Calculated properties

[DFT-HSE06] Y3GeN (space group Pm-3m, No. 221) (remark: doubtful: it includes the strain energy of another functional's geometry): E_f = -1.10 eV per atom
[DFT-PBEsol] Sn4CoPd2 (space group C2/m, No. 12): volume = 19.4 Å^3/atom
[DFT-HSE06] MgWN2 (space group P63/mmc), +1% biaxial strain in the (0001) plane: out-of-plane strain ε_⊥ for the (0001) orientation = -0.323 %
[r2SCAN+rVV10] Ga4AlAsN6 (space group R3): volume = 11.8 Å^3/atom
[rVV10] C8H12O4 (space group P-1, No. 2), under an applied pressure of 8 GPa: directionally averaged hole effective mass (harmonic mean) = 2.034 m_0
[HSEsol] GaSc2Sb (space group Cmcm, No. 63), -1.2% [001] uniaxial strain: volume = 22.0 Å^3/atom
[DFT-HSE06] SrZrP2O8 (space group P-3m1): calculated band gap E_g = 5.53 eV
[rev-vdW-DF2] VPt2S6 (space group P-3m1) (remark: without LO-TO splitting): ω_max(Γ) = 337 1/cm